Computed values

Hg7CdGa16O32 (P-43m), carriers: electrons by HSE06 (remark: or more) -> HSE06 minimum direct CB1–CB2 splitting near the CBM 3 eV
rhombohedral BaSnF6(10-10)/cubic LaAlO3(100) heterojunction by r2SCAN+rVV10 with HSE06 band edges -> barrier height for holes going from BaSnF$_{6}$ to LaAlO$_{3}$ -3.56 eV, barrier height for electrons going from LaAlO$_{3}$ to BaSnF$_{6}$ -0.675 eV
F-43m ZnTe(110) on P-3m1 BaMg2Sb2(0001) by r2SCAN+rVV10 with HSE06 band edges -> barrier height for holes going from ZnTe to BaMg$_{2}$Sb$_{2}$ -0.291 eV, barrier height for electrons going from BaMg$_{2}$Sb$_{2}$ to ZnTe 0.577 eV
rhombohedral antimony(III) oxide (R$\bar{3}$c) by r²SCAN -> magnetization M 0.00 μB per atom